Simulation summary

With r²SCAN, we obtain for RuIn3 in P42/mnm, tetragonal (uniaxially strained by -3% along [001]) a calculated direct band gap of 0.772 eV.